DFT results

## TiReS2Se2 in Pm, biaxially strained by -1% in the (001) plane
PBE+D3(BJ) results
lattice constant a: 5.771 Å
lattice constant b: 3.143 Å
lattice constant c: 12.31 Å
density: 6.785 g/cm³
mean distance to the nearest neighbour: 2.427 Å
shortest distance from Ti to its first shell of neighbours: 2.372 Å

## Fe2Co2Ni in R3m
EAM (force field) results
bulk modulus: 146 GPa

## Cd2ZnI6 in P-3m1
PET-OMAD-S+D3(BJ) (machine-learned potential) results
shear modulus (Hill average): 13.12 GPa
Young's modulus (Hill average): 33.43 GPa
elastic constant C11: 52.86 GPa
elastic constant C12: 19.30 GPa
elastic constant C13: 11.22 GPa
elastic constant C33: 37.58 GPa

## HfSn2S6 in C2/m, 4.5 GPa
HSE06@PBE results
calculated band gap: 0.89 eV

## W2MoGeSi5 in Cm, biaxially strained by +0.75% in the (001) plane
PBE results
volume: 14.1 Å³ per atom

## InGaAs2 in P3m1, keeping the InGaSb2 lattice
PBE results
bulk modulus: 14 GPa

## Janus PtSSe in P3m1
AM05 results
density of states at the Fermi level: 0.155 states/eV per atom
mean Fermi velocity: 3.021 10⁵ m/s

## KNi3Sn3 in Pmmn
PBE results
largest spin moment on one atom: 0.000 μB

## Mg8S7Se in P3m1, -0.5% [0001] uniaxial strain
PBEsol results
mean electron effective mass: 0.25 electron masses

## Hf2ZrTiSe8 in I-4
SevenNet-l3i5 (machine-learned potential) results
formation energy: -1.03 eV per atom

## In2NAs in I-42d
PBEsol results
calculated band gap: 0.00 eV

## β-cristobalite silica in I-42d
PBEsol results
calculated band gap: 5.73 eV
measured: SiO2 (quartz, P3121): band gap = 9.0 eV (approximate)

## NaCuCl2 in P4/mmm
PBE results
elastic constant C33: 54.91 GPa
elastic constant C44: 14.16 GPa

## Mg2GeSiO6 in R3
rigid-ion Morse (force field) results
shear modulus (Hill average): 88.34 GPa
Young's modulus (Hill average): 230.1 GPa
elastic constant C11: 382.2 GPa
elastic constant C12: 158.6 GPa
elastic constant C13: 88.73 GPa
elastic constant C33: 327.3 GPa

## zinc blende gallium nitride, biaxially strained by -1.2% in the (001) plane
r2SCAN results
mean electronic relative permittivity: 5.449
measured: unstrained GaN (zinc blende, F-43m): electronic permittivity = 5.35 (single crystal, 300 K)

## cubic SrF2 in Fm-3m, +1.2% biaxial strain in the (110) plane
PBE+D3(BJ) results
calculated band gap: 6.69 eV

## In2Ga2SSe3 in R3m, +1.6% biaxial strain in the (0001) plane
PBE+D3(BJ) results
energy relative to the unstrained cell: 3.355 meV/atom
mean in-plane stress, positive in tension: 1.331 GPa

## TiPdAgIn in F-43m, 4 GPa
PBE results
density of states at the Fermi level: 0.516 states/eV per atom
mean Fermi velocity: 3.477 10⁵ m/s

## Li3PS4 in I-42m
optB88-vdW results
remark: without LO-TO splitting
highest zone-center phonon frequency: 507 cm⁻¹

## NbSiC2 in R3m
PBE results
volume: 12.6 Å³ per atom

## Sr2Ga3Al5 in P2
PBEsol results
density of states within about 0.2 eV of the Fermi level: 0.237 states/eV per atom

## Fe5Ga3Al2 in C2/m
PBEsol results
remark: doubtful: it includes the strain energy of another functional's geometry
formation energy: -0.17 eV per atom

## SrPd2Ge2 in I4/mmm
PBEsol results
formation energy: -0.74 eV per atom

## GeZnSnO4 in Pmma
PBE results
density: 5.649 g/cm³
mean distance to the nearest neighbour: 2.063 Å
lattice constant a: 6.268 Å
lattice constant b: 3.309 Å
lattice constant c: 9.092 Å
mean distance from the Ge site to its 6 nearest neighbours: 2.351 Å